First-principles data

transition-state theory on RPBE//r²SCAN+rVV10 run on amorphous SiO₂ surface bearing 4.1 OH groups per nm², reaction O-H* + (O)2Al(OiPr)* → (O)3Al* + iPrOH (later ligand exchange; following O-H* + AlMe2(OiPr) → O-AlMe(OiPr)* + CH4 and then O-H* + O-AlMe(OiPr)* → (O)2Al(OiPr)* + CH4; the grafted Al is bonded to two O, one OH and one Si of the surface), surface supercell of 1.45 nm² (remark: r2SCAN+rVV10 missed its lab check on barriers; one patch of a glass that a learned potential made; the products lie above the transition state) finished: log10 of the rate coefficient for crossing the barrier, in s⁻¹, at 100 °C = 7.2, log10 of the rate coefficient for crossing the barrier, in s⁻¹, at 200 °C = 8.2, log10 of the rate coefficient for crossing the barrier, in s⁻¹, at 300 °C = 8.8, log10 of the rate coefficient for crossing the barrier, in s⁻¹, at 400 °C = 9.3
transition-state theory on r²SCAN+rVV10 run on bare silicon (001) wafer surface, 2×1 reconstructed, reaction H2S(g) → SH* + H* (dissociative adsorption) at the two atoms of one dimer (bare Si and bare Si), surface supercell of 2.36 nm² (remark: this method missed its lab check on barriers) finished: log10 of the rate coefficient in s⁻¹ for crossing the barrier out of the adsorbed state at 400 °C = 11.5, log10 of the rate coefficient in s⁻¹ for crossing the barrier out of the adsorbed state at 600 °C = 11.7, log10 of the rate coefficient in s⁻¹ for crossing the barrier out of the adsorbed state at 800 °C = 11.9, log10 of the rate coefficient in s⁻¹ for crossing the barrier out of the adsorbed state at 1000 °C = 12.0
transition-state theory on rev-vdW-DF2//r²SCAN+rVV10 run on otherwise H-covered Si(001) with a (2×1) reconstruction, reaction SiHCl3(g) → SiHCl2* + Cl* (dissociative adsorption; SiHCl2 goes to the Ge atom and Cl to the Si atom) at the two atoms of one dimer (bare Si and bare Ge), surface supercell of 2.36 nm² (remark: r2SCAN+rVV10 missed its lab check on barriers) finished: log10 of the rate coefficient in s⁻¹ for crossing the barrier out of the adsorbed state at 800 °C = 10.4, log10 of the rate coefficient in s⁻¹ for crossing the barrier out of the adsorbed state at 1000 °C = 10.6